Simulation summary

Calculations on La2Mg2Sb3 (space group C2/m) with r2SCAN+rVV10 yield a density of 5.54 g/cm³, an energy above competing phases of 50 meV/atom, a cohesive energy of 3.92 eV/atom and a states at Fermi level of 0.59 per eV per atom. Calculations on BiGeTe3 (space group R-3) with r2SCAN+rVV10 yield a density of 6.51 g/cm³, an energy above competing phases of -30 meV/atom and a cohesive energy of 3.02 eV/atom. Calculations on Sr5Tl3 (space group I4/mcm) with r²SCAN yield a density of 5.55 g/cm³, an energy above competing phases of 17 meV/atom, a cohesive energy of 2.32 eV/atom and a states at Fermi level of 0.61 per eV per atom. With r2SCAN+rVV10, we obtain for SrPd2Sb2 (space group P4/nmm) a density of 7.81 g/cm³, an energy above competing phases of -26 meV/atom, a cohesive energy of 4.11 eV/atom and a states at Fermi level of 0.41 per eV per atom. With r2SCAN+U, we obtain for manganese antimonate (space group P321) a density of 6.13 g/cm³ and an energy above competing phases of -39 meV/atom. Experiment gives MgTe (phase not stated) a cohesive energy of 2.86 eV per atom (heats of formation). Experiment gives MgTe (wurtzite, P63mc) a density of 3.85 g/cm³. Calculations on zincblende magnesium telluride with r²SCAN yield a density of 3.73 g/cm³, an energy above competing phases of -524 meV/atom and a cohesive energy of 3.05 eV/atom. When Sc (P63/mmc) is measured, the cohesive energy is 378 kJ/mol (heat of sublimation). When Sc (α, P63/mmc) is measured, the density is 2.99 g/cm³ (293 K). With r²SCAN, we obtain for scandium (space group Fm-3m) (spin-unpolarized) a density of 2.97 g/cm³, a cohesive energy of 3.93 eV/atom and a states at Fermi level of 2.015 per eV per atom. Calculations on CaNi3Ga2 (space group P6/mmm) with r2SCAN+rVV10 yield a density of 6.73 g/cm³, an energy above competing phases of -32 meV/atom, a cohesive energy of 4.29 eV/atom and a states at Fermi level of 0.28 per eV per atom. Calculations on Zn2MnTa2O8 (space group C2/c) with r2SCAN+rVV10 yield a density of 7.59 g/cm³, an energy above competing phases of 4 meV/atom and a cohesive energy of 6.07 eV/atom. Calculations on Be35MoO36 (space group P3m1) with r²SCAN yield a density of 3.23 g/cm³, an energy above competing phases of 101 meV/atom and a cohesive energy of 6.18 eV/atom. With r2SCAN+rVV10, we obtain for Li4Hf3S8 (space group R-3m) a density of 4.60 g/cm³, an energy above competing phases of 42 meV/atom and a cohesive energy of 5.14 eV/atom. Calculations on Sr3Cu2Ge3 (space group Cmcm) with r²SCAN yield a density of 5.13 g/cm³, an energy above competing phases of 38 meV/atom, a cohesive energy of 3.60 eV/atom and a states at Fermi level of 0.55 per eV per atom. With r2SCAN+rVV10, we obtain for Mg4Nb6O19 (space group I23) a density of 4.69 g/cm³, an energy above competing phases of 221 meV/atom and a cohesive energy of 6.32 eV/atom. Calculations on Ti16H (space group P-3m1) (spin-unpolarized) with r²SCAN yield a density of 4.58 g/cm³, a cohesive energy of 4.56 eV/atom and a states at Fermi level of 0.909 per eV per atom. Calculations on NiAuIn (space group P63/mmc) with r²SCAN yield a density of 12.80 g/cm³, an energy above competing phases of 118 meV/atom, a cohesive energy of 3.54 eV/atom and a states at Fermi level of 0.43 per eV per atom. With r²SCAN, we obtain for Cu2MoO4 (space group P-1) a density of 5.50 g/cm³, an energy above competing phases of 27 meV/atom and a cohesive energy of 4.93 eV/atom.